DFT results

Compound; Space group; System; Functional; Remark; Result
TiPtHg; P4/nmm; +2.4% [100]/[001] shear strain; LDA (VWN); -; average DOS within approximately ±0.2 eV of the Fermi level 0.926 states/eV per atom
Zr4PtCu; I422; -; r2SCAN meta-GGA; without LO-TO splitting; ω_max(Γ) 227 cm-1